HSE06@PBE predicts that a 2D form of Mo3 S1 Se7 W1 (Cm) (2L) (remark: doubtful) has an ionization energy of 5.38 eV.